DFT results

formula	space group	system	functional	mean atomic volume [Å³/atom]
SnCu$_4$GeTe$_6$	Cm	+0.5% axial strain in the [010] direction	r2SCAN meta-GGA	28
SnGe2SeTe2	Cm	-	DFT (PBEsol)	26
SnMgPAs	I2$_1$2$_1$2$_1$	-	r2SCAN meta-GGA	26
Bi$_3$SbV$_4$O$_{16}$	P2	+1.6% biaxial strain parallel to (100)	DFT (PBEsol)	13
HgZnMg$_2$SSe$_3$	Pm	under 1 GPa pressure	r2SCAN meta-GGA	25
Ga$_2$CuFe	P4/mmm	-1.2% axial strain in the [001] direction	SevenNet-0 (machine-learned potential)	13
Ag$_2$Sr$_2$PSb	P$\bar{6}$m2	+4.5% biaxial strain parallel to (10$\bar{1}$0)	HSE12s+SOC	28
BaSrAl4O4Se4	C222	-	DFT (PBEsol)	22
Nb$_3$HfBe$_8$	Fmmm	-	r2SCAN+SOC	12
Al$_2$TaHf$_3$C$_2$	P$\bar{6}$m2	-	DFT (PBEsol)	16
CdMg$_2$GeO$_4$	Cm	-	DFT (PBEsol)	13
Cu$_3$FeC$_6$N$_6$	P$\bar{3}$1m	-0.5% biaxial strain parallel to (11$\bar{2}$0)	PET-OMat-S (machine-learned potential)	17